DFT results

Within r²SCAN+rVV10, the reaction O-H* + (O)2WF4* → (O)3WF3* + HF (later ligand exchange; following O-H* + WF6 → O-WF5* + HF and then O-H* + O-WF5* → (O)2WF4* + HF; the grafted W is bonded to two O of the surface) on amorphous SiO<sub>2</sub> with 4.1 OH/nm² (1.45 nm² cell) (remark: this method missed its lab check on barriers; a higher saddle may lie on the way; may be largely strain; one patch of a glass that a learned potential made) is found to have an E<sub>act</sub> of 1.98 eV and a backward barrier from the adsorbed products of 0.07 eV.
Within RPBE//r²SCAN+rVV10, the reaction AsH2C(CH3)3(g) → AsHC(CH3)3* + H* (dissociative adsorption) at the two atoms of the upper terrace's last dimer (bare Si and bare Si) on clean Si(001)-(2×1) with rebonded SB steps (4.73 nm² cell) (remark: r2SCAN+rVV10 missed its lab check on barriers; a bare dimer is flat rather than buckled in some state; other bonds change too; the steps were kept buckled, though a level form with spins is lower in some methods) is found to have an E<sub>a</sub> (relative to the adsorbed state) of 0.64 eV.